Calculated properties

| Crystal | Space group | System | Theory | Remark | Static εr |
|---|---|---|---|---|---|
| F6TiZn | C2/m | - | PBEsol | - | 9 |
| Cs2O3Sn2 | R-3m | - | PBEsol | doubtful | 11 |
| Ba3Cu2O5S2Sc2 | I4/mmm | - | r²SCAN | - | 22 |
| AsAuCs2 | Cmcm | under biaxial strain of -0.75% in the (001) plane | r²SCAN | doubtful | 13 |